Calculations on a surface Ir atom (bonded to 9 Ir, and to O of the adsorbate; 0.1 Å above the adsorbate-free surface's top heavy atom; one of 2 alike) beside intact adsorbed OH on bare Ir(111) (coverage 0.98 per nm²) with r²SCAN ΔSCF on r²SCAN+rVV10 geometries yield an Ir 4f7/2 binding energy (referenced to the Fermi level, calibrated to one measured line) of 60.62 eV, an Ir 4f7/2 binding energy shift relative to the substrate peak of -0.19 eV, an initial-state part of BE(Ir 4f7/2) − BE(substrate Ir 4f7/2) of -0.20 eV and a screening component of the substrate-referenced iridium 4f7/2 binding-energy shift of 0.01 eV.